{"compound": "reaction CH₃OH* → CH₃O* + H* on Ru(10-15) precovered with 1.2 DMBD per nm²", "system": "1.69 nm² cell, dmbd: 2,3-dimethylbutadiene", "method": "optB88-vdW//rev-vdW-DF2", "remark": "not checked against measurements", "reaction energy (each species adsorbed separately) [eV]": -0.97}
{"compound": "detachment of acac from SiH₂ in SiH₂OC(CH₃)(CHC(CH₃)(O))* on Ir(100), with both fragments remaining adsorbed", "system": "acac: acetylacetonate", "method": "rev-vdW-DF2", "remark": "not checked against measurements", "reaction energy (each species adsorbed separately) [eV]": 0.02}
{"compound": "fluorinated monoclinic HfO2(-111), with 18.3 F per nm²", "system": "reaction Hf* + 4 F* + 3 CH3OH(g) → Hf vacancy + HfF(OCH3)3(g) + 3 HF(g) at a top Hf atom (originally bonded to 6 F; already out on the surface, 6.3 Å from its lattice site), in a rebuilt form of the surface, 1.31 nm² cell", "method": "RPBE//r2SCAN+rVV10", "remark": "r2SCAN+rVV10 missed its lab check on which materials etch; the surface has many rebuilt forms, and lower ones may exist; the surface is metastable, as it has a lower form", "overall reaction energy per atom removed [eV]": 2.38}
{"compound": "(La, Na) co-doped Ruddlesden-Popper Sr₄Ti₃O₁₀ (1 La and 1 Na on Sr sites per 2 formula units)", "system": "lowest-energy arrangement found, stress-free, space group P1, axes of the ideal Ruddlesden-Popper cell with a ≤ b", "method": "r2SCAN+rVV10", "remark": "not checked against measurements; the Ruddlesden-Popper cell can't hold tilts that may lower it; the cell is polar, so this may be a frozen ferroelectric's response; includes local shifts around the defects", "ionic polarization from formal charges [μC/cm²]": 3.8}
{"compound": "amorphous gallium zinc oxide with an atomic Ga:Zn ratio of 1:2", "system": "Zn atom (with a share of the trapped electrons; neighbours O at 1.99, 1.99 and 2.02 Å; nearest metal Zn at 2.43 Å; 1.76 Å from the defect) at an O vacancy holding one H (charge -1; as H on metal; the missing O was bonded to 4 Zn; nearest metals Zn at 1.8 Å, Zn at 1.8 Å, Zn at 2.0 Å, Zn at 2.2 Å and Ga at 3.1 Å)", "method": "LAK ΔSCF on r2SCAN geometries", "remark": "not checked against measurements; a learned potential made the glass; it may ionize in a larger cell; metals trap two of the electrons, and in HSE06 such forms are almost never as stable as charge +1; without the cell's charged background, about 0.2 eV higher per unit of positive charge", "core-level Zn 2p binding-energy shift (relative to its element's mean in the defect-free film) [eV]": -0.65}
{"compound": "bare (100)-oriented MgO surface", "system": "one impact of a neutral 5 eV H atom, at normal incidence, trajectory 1.09 Å from an outermost O and 1.11 Å from an outermost Mg, 0 K substrate, depths referenced to the uppermost host atom, positive downward, negative above it", "method": "r2SCAN molecular dynamics", "remark": "the total energy wasn't well conserved; one trajectory, not a mean", "gain in potential energy (at 11.9 fs) [eV]": 2.78, "gain in potential energy (at 15.4 fs) [eV]": 3.25, "gain in potential energy (at 55.2 fs) [eV]": 2.76, "gain in potential energy (at 106.2 fs) [eV]": 2.60, "gain in potential energy (at 156.6 fs) [eV]": 2.74, "gain in potential energy (at 217.4 fs) [eV]": 2.29}
{"compound": "gaseous As(OEt)2", "system": "name: diethoxoarsenic", "method": "G0W0@ωB97X-D3(BJ)//ωB97X-D3(BJ)", "remark": "not checked against measurements", "binding energy of occupied level 1 (counted from the highest, with levels of like energy grouped) [eV]": 7.8, "binding energy of occupied level 2 (counted from the highest, with levels of like energy grouped) [eV]": 10.1, "binding energy of occupied level 3 (counted from the highest, with levels of like energy grouped) [eV]": 10.4, "binding energy of occupied level 4 (counted from the highest, with levels of like energy grouped) [eV]": 10.7, "binding energy of occupied level 5 (counted from the highest, with levels of like energy grouped) [eV]": 11.5, "binding energy of occupied level 6 (counted from the highest, with levels of like energy grouped) [eV]": 11.5}
{"compound": "cubic C", "space_group": "Fd-3m", "system": "substitutional beryllium complexed with substitutional magnesium, charge 0, spin 1, about C3v symmetry, nucleus: Mg with 1 Be at 1.90 Å and 6 C at 2.00 to 2.18 Å, part of the defect, 2.0 Å from the atom with the most spin", "method": "r2SCAN on HSE06 geometries", "quadrupole coupling eQVzz/h of ²⁵Mg [MHz]": -17.1, "net spin on the atom (in its Voronoi cell) [electrons]": 0.089}
{"compound": "gaseous Sn(vinyl)2", "system": "name: divinyltin", "method": "G0W0@ωB97X-D3(BJ)//ωB97X-D3(BJ)", "remark": "not checked against measurements", "binding energy of occupied level 2 (counted from the highest, with levels of like energy grouped) [eV]": 10.0, "binding energy of occupied level 3 (counted from the highest, with levels of like energy grouped) [eV]": 10.4, "binding energy of occupied level 4 (counted from the highest, with levels of like energy grouped) [eV]": 13.2, "binding energy of occupied level 5 (counted from the highest, with levels of like energy grouped) [eV]": 13.6, "binding energy of occupied level 6 (counted from the highest, with levels of like energy grouped) [eV]": 14.7, "binding energy of occupied level 7 (counted from the highest, with levels of like energy grouped) [eV]": 15.6}
{"compound": "amorphous InGaZnO_x (In/Ga/Zn molar ratio 2/1/2)", "system": "O atom (bonded to 1 In, 1 Ga and 2 Zn at 1.88 to 2.25 Å), melt-quench model no. 6, without defects", "method": "r2SCAN", "remark": "such values missed their lab check; a learned potential made the glass", "quadrupole coupling C_Q of ¹⁷O [MHz]": 3.23, "field-gradient asymmetry η": 0.81}
{"compound": "the aqueous cleavage of the Si-O bond of SiF3-OSiH3 (a cluster model of SiO2) by F⁻", "system": "6 further explicit waters, etchant at 1 mol/L, associative path", "method": "ωB97M-V/SMD//B3LYP-D4", "remark": "this method missed its lab check; no saddle was found, so a constrained structure stands in for it", "electronic energy of the first transition state relative to the separated reactants (Si-F forms) [kJ/mol]": -31.6}
{"compound": "Nb_3 supported on β-Si₃N₄ (10-10) with 4.5 NH₂ per nm² and 4.5 NH per nm²", "system": "best structure from the search, no reaction with the substrate", "method": "PBEsol", "remark": "the same calculation in r2SCAN+rVV10 missed its lab check; rests on an intact structure that is metastable against reacting with the surface; the flat form isn't level", "binding energy per atom against isolated adatoms (positive if bound) [eV]": 2.65, "energy per atom relative to the bulk metal [eV]": 3.17}
{"compound": "am-Ga₂O₃", "system": "interstitial H (charge -1)", "method": "r2SCAN", "remark": "not checked against measurements; a learned potential made the glass; without the cell's charged background, about 0.2 eV higher per unit of positive charge; with the core hole its sign may differ; some sites aren't minima in HSE06; some sites include a lasting rearrangement of the glass; most sites probably have a lower form", "initial-state O 1s binding-energy shift (averaged over the O within 4 Å of the defect, relative to the same atoms without it, mean over 33 sites) [eV]": -0.16, "initial-state O 1s binding-energy shift (averaged over the O within 4 Å of the defect, relative to the same atoms without it, lowest of 33 sites) [eV]": -0.49, "initial-state O 1s binding-energy shift (averaged over the O within 4 Å of the defect, relative to the same atoms without it, highest of 33 sites) [eV]": 0.13}
{"compound": "interstitial oxygen near the interface between amorphous HfO₂ and the underlying amorphous InGa₃Zn₂O₈", "system": "0.1 Å into the amorphous HfO2 from interface 2, bonded to 1 In + 2 O at charge +2, bonded to 2 Ga + 1 In + 1 Zn at charge -2, Fermi level at the VBM of amorphous InGa3Zn2O8, against O2 molecules", "method": "HSE06", "remark": "one site in one model; its depth differs with its charge; not checked against measurements", "formation energy (charge +2) [eV]": -1.01}
{"compound": "TiO₂:Lu,F (rutile, 1 Lu_Ti + 1 F_O in 16 f.u.)", "system": "minimum-energy arrangement among those tried, cell and ions relaxed to zero stress, Cm, a ≤ b along the undistorted rutile axes, single-domain state, fixed cell, 0 K", "method": "r2SCAN+rVV10 with PBEsol's Born charges and ε∞", "remark": "this method missed its lab check; the rutile cell can't hold a distortion that may lower it; a very soft mode makes the permittivity uncertain along one axis; functionals disagree over twofold along one direction; the cell is polar, so this may be a frozen ferroelectric's response; undoped rutile TiO2 comes out much too soft", "lowest principal static permittivity": 263, "middle principal static permittivity": 408, "highest principal static permittivity": 1020}
{"compound": "amorphous indium gallium oxide with an atomic In:Ga ratio of 3:1", "system": "O atom (bonded to 3 In and 1 Ga; 2.85 Å from the defect) at an O vacancy (charge +2; the missing O was bonded to 4 In; nearest metals In at 2.5 Å, In at 2.6 Å, In at 2.7 Å, In at 2.8 Å and Ga at 2.9 Å)", "method": "r2SCAN", "remark": "such values missed their lab check; a learned potential made the glass; the sign means little, as η is near 1", "quadrupole coupling C_Q of ¹⁷O [MHz]": 2.89, "field-gradient asymmetry η": 0.91}
{"compound": "Cd atom inserted into amorphous InGaZnO₄", "system": "charge state +2, averaged over cells", "method": "r2SCAN", "remark": "a learned potential made the glass", "strain energy of the glass (at the transition state of migration) [eV]": 3.03}
{"compound": "Zn4 cluster adsorbed on monolayer MoS₂", "system": "no reaction with the surface", "method": "HSE06+D3(BJ)//r2SCAN+rVV10", "remark": "the same calculation in r2SCAN+rVV10 missed its lab check", "energy of the heaped or upright form less the flat-lying form [eV]": 0.06}
{"compound": "4H-SiC", "system": "vanadium replacing silicon, 4H polytype, charge -1, spin 1, on the quasi-cubic site of Si, about C3v symmetry, nucleus: Si with 4 C at 1.88 to 1.90 Å, 4.39 Å from the atom with the most spin, mean of 3 alike", "method": "PBEsol on HSE06 geometries", "net spin on the atom (in its Voronoi cell) [electrons]": 0.001}
{"compound": "Be-Ge co-doped wurtzite GaN with 16.7% Be and 16.7% Ge on the cation sites", "system": "zero stress, single Ga₃₂Be₈Ge₈N₄₈ SQS, lowest-energy unconstrained switching path found, 48 f.u. reversed", "method": "HSE06 on r2SCAN+rVV10 geometries", "remark": "not checked against measurements", "switching barrier [meV per formula unit]": 94.4}
{"compound": "wurtzite GaN", "space_group": "P6₃mc", "system": "aluminum replacing gallium complexed with manganese replacing gallium, charge +1, spin 3/2, about C1 symmetry, nucleus: Mn with 4 N at 1.87 to 1.93 Å, part of the defect and with the most spin", "method": "DD-PBE0 on HSE06 geometries", "remark": "not checked against measurements; the sign means little, as η is near 1", "quadrupole coupling eQVzz/h of ⁵⁵Mn [MHz]": 70.6}
{"compound": "the second transition state in the aqueous oxidation of the Zn-S bond of Zn(OH)(H2O)2-SH (a cluster model of ZnS) by H2O2", "system": "3 further explicit waters, etchant at 1 mol/L, multistep oxidation; at this point: Zn-O forms, S-O forms, Zn-S breaks, O-O breaks and H transfer", "method": "B3LYP-D4/C-PCM", "Zn-S distance (bond to the leaving group) [Å]": 2.432, "magnitude of the imaginary frequency [cm-1]": 444, "Zn-O distance (forming bond) [Å]": 2.160, "angle between the forming bond and the bond to the leaving group [degrees]": 145}
{"compound": "monoclinic Al₇GaN₈", "space_group": "Cm", "system": "calcium replacing aluminum, chemically ordered alloy, 2a site, 4 N neighbors, mean bond length 1.90 Å", "method": "DD-RSH-CAM", "remark": "a lower state may be missing; a further charge may be stable; this method missed its lab check", "lowest stable charge [e]": -1}
{"compound": "amorphous InGaZnO_x (In/Ga/Zn molar ratio 1/3/6)", "system": "O atom (bonded to 2 Ga and 1 Zn; 2.84 Å from the defect) at an O vacancy (charge +2; the missing O was bonded to 1 Ga and 3 Zn; nearest metals Zn at 2.2 Å, Ga at 2.3 Å, Zn at 2.5 Å, Zn at 2.6 Å and Ga at 3.1 Å)", "method": "r2SCAN", "remark": "such values missed their lab check; a learned potential made the glass; includes a lasting rearrangement of the glass", "quadrupole coupling C_Q of ¹⁷O [MHz]": 4.21, "field-gradient asymmetry η": 0.15}
{"compound": "Si(110), with one H on each top Si atom", "system": "etch step (*Si)(*SiH)2SiBr + HCl(g) → (*Si)(*SiH)SiBrCl + *SiH2 (HCl breaking the Si-Si chain bond), 1.25 nm² cell", "method": "RPBE//r2SCAN+rVV10", "remark": "not checked against measurements", "adsorption energy before reaction (negative if bound) [eV]": -0.01, "reaction energy (from the separated reactants to the product) [eV]": 1.64}
{"compound": "precursor complex in the gas-phase ligand metathesis of TiH₂I₂ with AlH₃ giving TiH₃I and AlH₂I", "system": "in the singlet electronic state", "method": "ωB97X-D3(BJ)", "Al-I distance (bond that the reaction forms) [Å]": 4.30, "Al-I Mayer bond order (bond that the reaction forms)": 0.00}
{"compound": "near-interfacial oxygen vacancy in the HfSiO₄/Si(001) system", "system": "7.1 Å into the amorphous HfSiO4 from interface 1, the upper (001) face of Si against HfSiO4, total charge 0, reaction: the O vacancy + H2 → 2 H on its cations", "method": "HISS + transition-state theory with a kT/h prefactor", "remark": "one path at one site in one model; not checked against measurements", "log10 of the zero-point-corrected forward rate per second (at 125 °C)": 4.5, "log10 of the zero-point-corrected forward rate per second (at 400 °C)": 8.1, "log10 of the zero-point-corrected reverse rate per second (at 125 °C)": -4.1, "log10 of the zero-point-corrected reverse rate per second (at 400 °C)": 3.1}
{"compound": "amorphous InGaZnO_x (In/Ga/Zn molar ratio 2/1/1)", "system": "O atom (neighbours Ga at 1.88 Å (which has 4 O), Zn at 1.98 Å (4 O), Zn at 2.15 Å (5 O), In at 2.23 Å (6 O)), quenched, defect-free, sample ID 8, 1 eV broadening applied, energy calibrant: measured ZnO peak", "method": "LAK with a full core hole on r2SCAN geometries", "remark": "not checked against measurements; a learned potential made the glass", "peak cross-section of the O K-edge absorption (1st of 3 peaks) [Mb]": 1.18, "peak cross-section of the O K-edge absorption (2nd of 3 peaks) [Mb]": 0.97, "peak cross-section of the O K-edge absorption (3rd of 3 peaks) [Mb]": 0.51}
{"compound": "the reaction Si2H6* → SiH3SiH2* + H* on Si-terminated TiSi(210) (axes b < c < a)", "method": "RPBE//rev-vdW-DF2", "remark": "the barrier may be far too high, as the path may not begin at the reactant's lowest pose; no saddle, as the path falls straight to the products", "energy of the proposed path's top relative to the gas-phase reactant [eV]": -0.44}
{"compound": "reaction NH* → H* + N* on Al/Co-terminated CoAl(110) precovered with 14.3 Al per nm²", "system": "cell cross-section 0.91 nm^2", "method": "rev-vdW-DF2", "remark": "this method missed its lab check on clean surfaces' barriers", "activation barrier from the adsorbed reactant [eV]": 1.71, "energy of the transition state less that on the clean surface, both relative to the gas [eV]": -0.48}
{"compound": "reaction Al(N(CH3)2)(Me-amd)* → Al(Me-amd)* + N(CH3)2* on Al/Cu-terminated η2-CuAl(001) (axes b < c < a)", "system": "Me-amd: N,N'-dimethylacetamidinate", "method": "harmonic transition-state theory on rev-vdW-DF2", "remark": "this method missed its lab check on barriers; the barrier may be too low, as DFT didn't follow the whole path", "log10 of the forward rate constant in s⁻¹ (200 °C)": -2.4, "log10 of the forward rate constant in s⁻¹ (300 °C)": 0.4, "log10 of the forward rate constant in s⁻¹ (400 °C)": 2.4, "log10 of the backward rate constant in s⁻¹ (300 °C, per site at unit coverages)": 4.6}
{"compound": "gas-phase reaction Ru(dmpd)2 + Si(NH2)4 → Ru(dmpd)(NH2) + Si(NH2)3(CH(C(CH2)(CH3))2)", "system": "second reactant: a molecular model of an amino group; surface modeled: silicon nitride; dmpd: 2,4-dimethylpentadienyl", "method": "ωB97X-D3(BJ)", "reaction entropy at 298 K and 1 bar [J/(mol K)]": 78.7, "zero-point contribution to the reaction enthalpy [kJ/mol]": -9.0}